DFT results

Q: What does DFT (LDA) give for Cd3Sn2ZnO6 [C2] (remark: doubtful)?
A: The directionally averaged hole effective mass (harmonic mean) is 0.892 m0.

Task: estimate the HSEsol result for ThCr2Si2-type GdIr2Si2 (+2% (001) biaxial strain, out-of-plane dimension fixed).
Answer: calculated electronic band gap 0.0 eV

Task: estimate the DFT (LDA) result for Sn3C [Imm2] (remark: doubtful: it includes the strain energy of another functional's geometry).
Answer: enthalpy of formation 0.5 eV per atom

Q: What does PET-MAD-S 1.6 (machine-learned potential) give for Hg2Zn3S2Te3 [Imm2] (-1% [100] uniaxial strain)?
A: The volume per atom is 27 A^3/atom.

Task: estimate the PET-OMat-S (machine-learned potential) result for Cs2Pb2I2Cl3Br [Amm2] (+3.6% shear deformation between [100] and [001]).
Answer: strain energy 0.726 meV/atom and shear component of the stress tensor 0.163 GPa

Task: estimate the PET-OMAD-S (machine-learned potential) result for YPd5Si [P4/mmm].
Answer: bulk modulus B_0 151 GPa

Task: estimate the DFT-HSE06 result for BaSrCu2Cr2As4 [C222].
Answer: volume per atom 22 A^3/atom

Task: estimate the DFT-PBEsol result for Al4AsN3 [P3m1].
Answer: DOS near E_F (about ±0.2 eV) 0.167 states/eV per atom

Task: estimate the PET-OMat-S (machine-learned potential) result for InAl2N3 [P3m1] (-1% [0001] uniaxial strain).
Answer: average κ_L at 300 K 72.70 W m⁻¹ K⁻¹, lattice contribution to the thermal conductivity normal to the c axis at 300 K 87.42 W m⁻¹ K⁻¹, c-axis lattice thermal conductivity at 300 K 43.26 W m⁻¹ K⁻¹ and Tr(κ_L)/3 at 300 K with zero isotopic mass variance 73.17 W m⁻¹ K⁻¹

Q: What does DFT-HSE06 give for RbGeH2 [C2]?
A: The volume per atom is 25 A^3/atom.

Task: estimate the GW (G₀W₀@HSE06) result for CdI2-type tin(IV) selenide (under biaxial strain of +3% in the (0001) plane).
Answer: calculated E_g^dir 1.248 eV
In experiments on unstrained SnSe2 (CdI2 type, P-3m1), the smallest direct gap is 1.97 eV (single crystal, 77 K, allowed direct transitions, optical absorption edge).

Q: What does OFR2 give for Zr2Ti2GeSi [P4mm] (under biaxial strain of +2% in the (001) plane)?
A: The volume per atom is 18 A^3/atom.